DFT results

According to PBEsol ΔSCF on r2SCAN+rVV10 geometries, a surface Ge atom (bonded to 3 Ge, and to C of the adsorbate; 0.4 Å below the adsorbate-free surface's top heavy atom) beside the adsorbed product of the step AlMe3 → AlMe2* + Me* on clean Ge(100)-p(2×2) with buckled dimers (θ = 0.78 nm⁻²) (remark: its lab check passed, but had no case like this; a 3p hole stands in for the 3d one; the product may have lower forms) has a BE(Ge 3d5/2) relative to E<sub>vac</sub> of the surface prior to adsorption (single-line experimental calibration) of 33.86 eV and a Ge 3d5/2 core-level shift with respect to the substrate line of 0.04 eV.